TaSiC₂ (112̄0) surface (P3m1), 6.4 Å film by PET-OMAD-S (machine-learned potential) -> surface energy σ 2.20 J m⁻²
wurtzite ZnSe (P63mc), (11-20) surface, 8.0 Å film by PBE+D3(BJ) (remark: doubtful: it includes the strain energy of another functional's geometry) -> surface energy σ 0.50 J m⁻² [expt.: ZnSe (F-43m): surface energy 0.6 J/m² ((110) face, fracture energy, fracture experiments)]
corundum-type In2O3 (R-3c), (0001) surface, 4.9 Å film by CHGNet 0.3.0+D3(BJ) (machine-learned potential) -> surface energy σ 1.06 J m⁻²
zircon-type LuPO4 (I41/amd), (110) surface, 4.8 Å film by r2SCAN -> surface energy σ 1.12 J m⁻²
fcc Cu (001) surface, 3.6 Å film by revPBE (remark: doubtful: it includes the strain energy of another functional's geometry) -> surface energy σ 1.25 J m⁻² [expt.: Cu (Fm-3m): mean surface energy 1.65 J/m² (solid-vapour)]
rock-salt PbS (001) surface, 14.7 Å film by LDA -> surface energy σ 0.41 J m⁻²
NiAsSe (001) surface (P2₁3), 8.8 Å film by PBE -> surface energy σ 0.43 J m⁻²
MgHg2Te3 (I-4m2), (100) surface, 6.9 Å film by PBE+D3 (remark: doubtful: it includes the strain energy of another functional's geometry) -> surface energy σ 0.38 J m⁻²
Si₂CGe (112̄0) surface (P3m1), 5.1 Å film by MACE-MPA-0 (machine-learned potential) -> surface energy σ 0.83 J m⁻²
antifluorite Rb2S (Fm-3m), (111) surface, 13.6 Å film by r2SCAN -> surface energy σ 0.18 J m⁻²
IrO2 (P42/mnm), (001) surface, 4.8 Å film by PBE -> surface energy σ 2.56 J m⁻²
RhNiAl₂ (110) surface (P4/mmm), 4.1 Å film by optB88-vdW (remark: doubtful: it includes the strain energy of another functional's geometry) -> surface energy σ 1.90 J m⁻²
ordered Hf₀.₅Zr₀.₅ (101̄0) surface (R3̄m), 6.3 Å film by PET-OMAD-S (machine-learned potential) -> surface energy σ 1.71 J m⁻²
In₃Al₂As₂Sb₃ (100) surface (Imm2), 6.7 Å film by PBE+D3(BJ) (remark: doubtful: it includes the strain energy of another functional's geometry) -> surface energy σ 0.66 J m⁻²
Mg₃Au (0001) surface (P6₃/mmc), 8.6 Å film by LDA (remark: doubtful: it includes the strain energy of another functional's geometry) -> surface energy σ 1.09 J m⁻²
InSb (Pmmn), (010) surface, 14.6 Å film by LDA -> surface energy σ 0.49 J m⁻²
NiFe (001) surface (Pmma), 12.9 Å film by EAM (force field) (remark: doubtful) -> surface energy σ 1.65 J m⁻²
Ba₂PdO₃ (010) surface (Immm), 4.1 Å film by PET-OMat-S (machine-learned potential) -> surface energy σ 0.64 J m⁻²
α-quartz SiO₂ (0001) surface, 7.4 Å film by CHGNet 0.3.0 (machine-learned potential) -> surface energy σ 2.15 J m⁻² [expt.: SiO2 (quartz, P3121): mean surface energy 0.78 J/m² (powder)]
HfPdSi (001) surface (Pnma), 15.2 Å film by PET-MAD-S 1.6 (machine-learned potential) -> surface energy σ 2.54 J m⁻²
fluorite-type AuGa₂ (111) surface, 7.0 Å film by r2SCAN (remark: doubtful: it includes the strain energy of another functional's geometry) -> surface energy σ 0.73 J m⁻²
Hf2Ti7 (Amm2), (010) surface, 20.4 Å film by LDA -> surface energy σ 2.35 J m⁻²
IrPtGeSi (010) surface (Pmn2₁), 11.0 Å film by r2SCAN -> surface energy σ 2.08 J m⁻²
zinc-blende GaP (110) surface (F4̄3m), 3.9 Å film by r2SCAN (remark: doubtful: it includes the strain energy of another functional's geometry) -> surface energy σ 0.70 J m⁻² [expt.: surface energy 1.9 J/m² (zinc-blende, (110) face)]
C49 TiSi₂ (001) surface, 8.9 Å film by LDA (remark: doubtful: it includes the strain energy of another functional's geometry) -> surface energy σ 1.95 J m⁻²
ZnGeN₂ (112̄0) surface (R3m), 4.8 Å film by LDA (remark: doubtful: it includes the strain energy of another functional's geometry) -> surface energy σ 1.64 J m⁻²
2H-CuInO₂ (112̄0) surface (P6₃/mmc), 8.3 Å film by r2SCAN+D3(BJ) (remark: doubtful: it includes the strain energy of another functional's geometry) -> surface energy σ 1.24 J m⁻²
ordered Hf₀.₈Zr₀.₂N (010) surface (Immm), 9.1 Å film by PET-OMat-S (machine-learned potential) -> surface energy σ 1.12 J m⁻²
K₂RhF₆ (101̄0) surface (P3̄m1), 4.9 Å film by PBEsol -> surface energy σ 0.21 J m⁻²
ZrGa₃ (100) surface (I4/mmm), 9.7 Å film by PBEsol -> surface energy σ 1.72 J m⁻²
NbWGe₂Si₂ (010) surface (Cm), 8.2 Å film by PET-OMAD-S (machine-learned potential) -> surface energy σ 2.31 J m⁻²
In₃Al₂P₄As (112̄0) surface (R3m), 8.1 Å film by PBEsol+D3(BJ) (remark: doubtful: it includes the strain energy of another functional's geometry) -> surface energy σ 0.98 J m⁻²